Within r²SCAN, Cu2MgF6 [Pnnm] is found to have a bulk modulus K of 58 GPa.

Sr2YAg5S6 [C2/m] was studied in HSE, where its calculated Eg (direct) equals 2.30 eV and its calculated band gap in the presence of spin-orbit coupling equals 2.28 eV.

Within r²SCAN, trigonal V2DyRb3O8 [P-3m1, No. 164] (remark: 4f levels left out) is found to have a calculated Eg (direct) of 3.92 eV.

Within r2SCAN+U, triclinic LiMn2O10P2 [P1, No. 1] is found to have an energy above the convex hull of 67 meV atom⁻¹ and a density ρ of 3.55 g/cm3.

orthorhombic Ni6CoMo [Amm2, No. 38] was studied in r²SCAN, where its shear elastic modulus equals 97.1 GPa, its modulus of elasticity equals 255 GPa, its Poisson's ratio equals 0.31, its density ρ equals 9.50 g/cm3, its bulk modulus B equals 229 GPa and its AU equals 1.3.

Within r²SCAN, orthorhombic Ga3AuSr [Cmcm, No. 63] is found to have an ωp of 5.46 eV, an rms Fermi velocity ⟨v_F²⟩^(1/2) of 8.87 ×10⁵ m/s, a λ × ρ0 of 15.5 ×10⁻¹⁶ Ω m², an ωp,min of 5.00 eV, a maximum Drude plasma frequency of 6.14 eV and a ρλ product along the best axis of 12.9 ×10⁻¹⁶ Ω m².

Within r²SCAN, monoclinic Ni8GeAs2 [C2/m, No. 12] is found to have an elastic constant C11 of 247 GPa, an elastic constant C12 of 150 GPa, an elastic constant C13 of 129 GPa, an elastic constant C22 of 248 GPa, an elastic constant C23 of 161 GPa and an elastic constant C33 of 292 GPa.

Within r2SCAN+U, ZnCo2F6 [P-31m] is found to have a magnetic moment of 0.00 μ_B/atom.